First-principles data

GGA-PBEsol gives the neutral point defect Vac_{Ge} (site 4 of 6) in CGe3 (P3m1) (simulation box of 32 atoms) (remark: doubtful) a DOS near EF (about ±0.4 eV) of 0.198 states/eV per atom.
GGA-PBE gives the neutral point defect Vac_{Al} (site 1 of 2) in Al2Co3Ti (Pmma) (relative to the pure elements, supercell of 24 atoms) a formation energy of 3.21 eV.